Calculated properties

| Formula | Space group | Method | Result |
|---|---|---|---|
| C3H3CuN2 | P21/c | r²SCAN+rVV10 | elastic stiffness C46 -5.5 GPa |
| Tb2Ti2O5S2 | #139 | r²SCAN | mean Bader charge on terbium atoms 2.06 e; mean Bader charge on titanium atoms 2.33 e; mean Bader charge on oxygen atoms -1.24 e; mean Bader charge on sulfur atoms -1.29 e |